Simulation summary

Formula  Space group  Functional  Compression modulus [GPa]
LiLuNiGe  No. 216  optB86b-vdW  99